formula & symmetry & theory & remark & result \\
\hline
C$_6$H$_4$Cl$_2$CuN$_2$S & P2$_1$/m & r2SCAN+rVV10 & - & volume per atom 12.2 Å3/atom \\
TlYP$_2$S$_6$ & P2$_1$ & DFT (r2SCAN) & - & Pugh's ratio B/G 1.90; longitudinal sound velocity 3.31 km s⁻¹; S-wave velocity V$_S$ 1.84 km s⁻¹; Debye velocity 2.05 km s⁻¹; θ$_{Debye}$ 212 K; minimal lattice thermal conductivity (k$_{min}$) 0.47 W m⁻¹ K⁻¹ \\
PuAgF6 & P-31c, trigonal & DFT (r2SCAN) & - & minimum Pu–F interatomic distance 2.08 Å; minimum Ag–F interatomic distance 2.35 Å \\
Bi$_5$V$_2$O$_{12}$ & C2 & r2SCAN+U & - & energy offset ΔE to the next same-spin valence band 0.28 eV \\
Sc$_6$CuSn$_2$ & P$\bar{6}$2m & DFT (r2SCAN) & - & average interband contribution to Im(ε) in the 800–2500 nm range 24 \\
YPd$_2$Bi & Pmmn & hybrid DFT (HSE06) & - & computed bandgap energy 0.00 eV \\
PbFCl-type lanthanum fluoride sulfide & - & DFT (r2SCAN) & - & Pugh's ratio B/G 2.10; longitudinal sound velocity 5.41 km s⁻¹; S-wave velocity V$_S$ 2.92 km s⁻¹; Debye velocity 3.26 km s⁻¹; θ$_{Debye}$ 363 K; minimal lattice thermal conductivity (k$_{min}$) 0.88 W m⁻¹ K⁻¹ \\
Mg$_4$MnAu$_5$ & P4/mmm & DFT (r2SCAN) & metallic, and in good metals electrons carry most of the heat & Pugh's ratio B/G 2.77; longitudinal sound velocity 3.63 km s⁻¹; S-wave velocity V$_S$ 1.79 km s⁻¹; Debye velocity 2.01 km s⁻¹; θ$_{Debye}$ 232 K; minimal lattice thermal conductivity (k$_{min}$) 0.60 W m⁻¹ K⁻¹ \\
V4Ir5Ga & P4/mmm & DFT (r2SCAN) & - & 4p-projected electron count per Ga site in the occupied bands 2.3; E$_F$-referenced center of mass of the occupied Ga 4p partial DOS -5.19 eV \\
InGaSnO$_5$ & P2/m & DFT (r2SCAN) & - & VB1–VB2 splitting 0.00 eV \\
Cs$_2$CdVBr$_6$ & Fm$\bar{3}$m & hybrid DFT (HSE06) & - & computed bandgap energy 2.39 eV \\
Sc$_2$ZrPdCu$_2$Al$_3$ & Amm2 & DFT (r2SCAN) & - & minimum Cu–Al interatomic distance 2.50 Å; minimum Pd–Al interatomic distance 2.59 Å; minimum Sc–Pd interatomic distance 2.75 Å; minimum Zr–Pd interatomic distance 2.81 Å \\